Computed values

## Mn2GaC [C2/m, No. 12]
r2SCAN meta-GGA results
magnetic moment per atom: 1.23 μ_B/atom

## VNi2Si2 [I4/mmm]
rev-vdW-DF2+SOC results
magnetic moment per atom: 0.19 μ_B/atom

## TiAl [Fd-3m, No. 227]
vdW-DF2 results
magnetic moment per atom: 0.51 μ_B/atom

## FeN [I4/mmm, No. 139]
WC results
magnetic moment per atom: 0.00 μ_B/atom

## Ba2CuNiO4 [C2/m], -1% biaxial strain in the (001) plane
LDA+U results
magnetic moment per atom: 0.12 μ_B/atom

## TiIrAg2 [P4/mmm, No. 123]
HSE06 hybrid DFT results
magnetic moment per atom: 0.27 μ_B/atom

## CrAlS3 [Cmc21]
r2SCAN+rVV10 results
magnetic moment per atom: 0.60 μ_B/atom

## CoPdNi4 [P2/m, No. 10]
HSE06 hybrid DFT results
remark: doubtful: the cell isn't fully relaxed
magnetic moment per atom: 1.01 μ_B/atom